DFT results

crystal & case & functional & remark & work function [eV] \\
\hline
TiSeTe & two-dimensional crystal & LDA & doubtful & 5.19 \\
AuF$_2$ & two-dimensional crystal & GGA-PBEsol & - & 6.24 \\
WS$_2$ & two-dimensional crystal, +1.5% uniaxial strain in its plane, at right angles to a shortest lattice vector & r²SCAN & - & 5.88 \\
AlTaSe$_2$Te$_2$ & two-dimensional crystal, +3% uniaxial strain along a shortest lattice vector, other dimensions held & GGA-PBEsol & doubtful & 4.96 \\
WReO$_6$ & two-dimensional crystal & GGA-PBEsol & doubtful & 5.87 \\
GeBiSbS4 & sheet & GGA-PBEsol & doubtful & 5.98 \\
CuAlAsI & two-dimensional crystal, +2.4% biaxial strain in its plane & GGA-PBEsol & doubtful & 4.39 \\
GeSb$_2$Te$_4$ & two-dimensional crystal, +2% biaxial strain in its plane & PBEsol+SOC & doubtful & 4.65 \\
NbSe$_2$ & two-dimensional crystal, +1.2% biaxial strain in its plane & GGA-PBEsol & - & 5.61 \\
FeS & sheet, -0.75% uniaxial strain in its plane, at right angles to a shortest lattice vector & r²SCAN & - & 4.90 \\
NiSb$_2$Te$_4$ & two-dimensional crystal, +3% biaxial strain in its plane & GGA-PBE & - & 4.39 \\
HfSnZr2Te8 & sheet & GGA-PBE & doubtful & 5.05 \\